First-principles data

[HSE] baddeleyite-type HfO2, cadmium replacing hafnium (Cd_{Hf}), charge -1, spin 1/2, about C1 symmetry, nucleus: Cd with 7 O at 2.15 to 2.46 Å, part of the defect, 2.46 Å from the atom with the most spin (remark: this charge is never the stable one; the isotropic part lacks core polarization): principal ¹¹¹Cd hyperfine value (smallest in size) = 117 MHz, principal ¹¹¹Cd hyperfine value (middle in size) = 148 MHz, principal ¹¹¹Cd hyperfine value (largest in size) = 159 MHz
[HSE] wurtzite GaN (P63mc), Cd on Ga's site next to Mg on Ga's site, charge -1, spin 1/2, about Cs symmetry, nucleus: Cd with 4 N at 2.14 to 2.25 Å, part of the defect, 2.25 Å from the atom with the most spin (remark: the isotropic part lacks core polarization): principal ¹¹¹Cd hyperfine value (smallest in size) = 284 MHz, principal ¹¹¹Cd hyperfine value (middle in size) = 437 MHz, principal ¹¹¹Cd hyperfine value (largest in size) = 443 MHz